DFT results

When the (100) surface of NaBa4Sb3O12 (Im-3m) (ending in half a plane of Ba4O2 over O, from the bulk band edges) is calculated with r²SCAN, the electron affinity is 1.73 eV. We ran r2SCAN+rVV10 on a small hole polaron in chalcopyrite CuAlTe$_2$ (remark: no self-trapped carrier was found) and found that its trapping energy is 0.00 eV. We ran r²SCAN on a neutral F vacancy in Ba2WO3F4 (Cc) (site 4a at 0.0 0.15 0.38, F-rich) and found that its formation energy is 4.96 eV. When an Y-on-Ca substitution neighboring an Y-on-Ca substitution (YCa–YCa) in cubic CaF$_2$ is calculated with HSE (remark: the host may rearrange around Y_Ca–Y_Ca(0)), the net spin moment (charge 0) is 0 μB.